Computed values

r²SCAN run on tetragonal Au4 Ni1 Zn3 [P4/mmm] finished: reflectance (λ = 450 nm) = 64 %, reflectance (λ = 550 nm) = 70 %, reflectance (λ = 633 nm) = 74 %, reflectance (λ = 650 nm) = 75 %
r²SCAN run on orthorhombic Al1 Ba2 Zn3 [Fmmm] finished: reflectance (λ = 450 nm) = 39 %, reflectance (λ = 550 nm) = 60 %, reflectance (λ = 633 nm) = 64 %, reflectance (λ = 650 nm) = 65 %
r²SCAN run on hexagonal B2 La1 Ru3 [P6/mmm] finished: reflectance (λ = 450 nm) = 44 %, reflectance (λ = 550 nm) = 42 %, reflectance (λ = 633 nm) = 53 %, reflectance (λ = 650 nm) = 56 %
r²SCAN run on tetragonal As3 Bi1 La2 Pd4 [P-4m2] finished: reflectance (λ = 450 nm) = 45 %, reflectance (λ = 550 nm) = 47 %, reflectance (λ = 633 nm) = 46 %, reflectance (λ = 650 nm) = 47 %
r²SCAN+rVV10 run on Ca2GaGeAs [P21/m] finished: reflectance (λ = 450 nm) = 42 %, reflectance (λ = 550 nm) = 38 %, reflectance (λ = 633 nm) = 42 %, reflectance (λ = 650 nm) = 42 %
r²SCAN run on tetragonal Fe2 Ni1 Pd1 [I4/mmm] finished: reflectance (λ = 450 nm) = 57 %, reflectance (λ = 550 nm) = 61 %, reflectance (λ = 633 nm) = 63 %, reflectance (λ = 650 nm) = 63 %
r²SCAN run on AgZn4Ga [F-43m] finished: reflectance (λ = 450 nm) = 80 %, reflectance (λ = 550 nm) = 82 %, reflectance (λ = 633 nm) = 79 %, reflectance (λ = 650 nm) = 79 %
r²SCAN run on Hf2InC [R3m] finished: reflectance (λ = 450 nm) = 43 %, reflectance (λ = 550 nm) = 43 %, reflectance (λ = 633 nm) = 47 %, reflectance (λ = 650 nm) = 47 %
r²SCAN run on hexagonal Be9 Sc1 Tc2 [P6_3/mmc] finished: reflectance (λ = 450 nm) = 54 %, reflectance (λ = 550 nm) = 56 %, reflectance (λ = 633 nm) = 57 %, reflectance (λ = 650 nm) = 57 %
r²SCAN run on Pd4Cu2Ag3 [C2/m] finished: reflectance (λ = 450 nm) = 53 %, reflectance (λ = 550 nm) = 58 %, reflectance (λ = 633 nm) = 62 %, reflectance (λ = 650 nm) = 62 %
r²SCAN run on tetragonal Cr1 Mo5 Si2 [P-4m2] finished: reflectance (λ = 450 nm) = 58 %, reflectance (λ = 550 nm) = 61 %, reflectance (λ = 633 nm) = 61 %, reflectance (λ = 650 nm) = 61 %
r²SCAN+rVV10 run on cubic Ca1 La3 P4 [Pm-3m] finished: reflectance (λ = 450 nm) = 26 %, reflectance (λ = 550 nm) = 25 %, reflectance (λ = 633 nm) = 24 %, reflectance (λ = 650 nm) = 24 %
r²SCAN+rVV10 run on monoclinic La3 O1 P1 Sb1 [P2_1/m] finished: reflectance (λ = 450 nm) = 30 %, reflectance (λ = 550 nm) = 29 %, reflectance (λ = 633 nm) = 28 %, reflectance (λ = 650 nm) = 28 %
r²SCAN run on orthorhombic Cu1 La2 Pd3 [Pmm2] finished: reflectance (λ = 450 nm) = 50 %, reflectance (λ = 550 nm) = 49 %, reflectance (λ = 633 nm) = 45 %, reflectance (λ = 650 nm) = 45 %
r²SCAN run on orthorhombic Al1 Ga2 Zr2 [Fdd2] finished: reflectance (λ = 450 nm) = 46 %, reflectance (λ = 550 nm) = 49 %, reflectance (λ = 633 nm) = 52 %, reflectance (λ = 650 nm) = 52 %
r²SCAN run on trigonal Pd3 Ti4 Zn2 [P-3m1] finished: reflectance (λ = 450 nm) = 49 %, reflectance (λ = 550 nm) = 50 %, reflectance (λ = 633 nm) = 56 %, reflectance (λ = 650 nm) = 57 %